HSE12s+SOC predicts that the (100) surface of Rb2CuTaS4 (Fddd) (5.5 Å film) has a calculated smallest direct gap of 1.159 eV.